Calculated properties

Within PET-OMAD-S (machine-learned potential), Zr2CoNi (P21/m) (remark: without LO-TO splitting) is found to have a top zone-centre optical mode of 222 cm^-1. CuO (P4_2/mmc, tetragonal) (uniaxial [100] strain of -2.4%) was studied in PBEsol+DMFT, where its largest screened d-shell local moment in the paramagnetic phase equals 0.839 μ_B and its highest instantaneous on-site magnetic moment of the d electrons equals 0.942 μ_B. BeSiSb2 (I-42d) was studied in MS-B86bl, where its orientationally averaged effective hole mass (harmonic average) equals 0.182 mₑ. Within PBEsol, K2NaLiSSe (Pmm2, orthorhombic) ((100) biaxial strain, ε = +1%) is found to have a low-frequency dielectric constant of 11. YAlCO (P6_3mc, hexagonal) was studied in PBEsol, where its average electron effective mass equals 0.47 mₑ. Within PBEsol, Ag4InGa3Sb4 (Pm, monoclinic) is found to have a V/N of 21 Å³/atom. Ta2Sn (I4/mmm, tetragonal) was studied in PET-OMAD-S (machine-learned potential), where its C44 equals 87.55 GPa, its polycrystalline Poisson's ratio ν (Hill average) equals 0.323, its longitudinal sound velocity vl (polycrystalline) equals 4.315 km/s, its isotropic aggregate VS equals 2.208 km/s and its Debye temperature derived from elastic moduli equals 277.9 K. Within GW (G₀W₀@HSE06), NaLi3B2F10 (C2/m, monoclinic) ((001) biaxial strain, ε = -0.5%) is found to have a calculated smallest direct gap of 12.70 eV. SrPbHf2S6 (Imm2, orthorhombic) was studied in PBEsol, where its E_form equals -1.5 eV per atom. V3S2 (I4/mmm) (at 6 GPa) was studied in rVV10, where its N(E) within ~0.2 eV of EF equals 0.705 states/eV per atom. BaRhCoP2 (I-4m2, tetragonal) (using the BaRhCoAs2 cell parameters) was studied in WC, where its net magnetization equals 0.2 Bohr magnetons per atom. Within r2SCAN, CoGa2 (P4/mmm) (+1% biaxial strain in the (110) plane) is found to have a (110) out-of-plane strain of -0.967 %. KLiBeTe2 (P3m1, trigonal) was studied in vdW-DF3-opt2, where its E_form equals -0.8 eV per atom. Within B3LYP, CsSnBr3 (R-3c, rhombohedral) is found to have a frequency of the highest optical mode at Γ in the computed cell of 143.1 cm^-1. Mo2Si3C5 (R3m) (-0.5% uniaxial strain along [0001]) was studied in r2SCAN, where its average lateral strain equals 0.103 %. Within HSE06, InAl3N4 (Amm2, orthorhombic) (uniaxial [100] strain of -1.6%) is found to have a calculated smallest direct gap of 3.120 eV.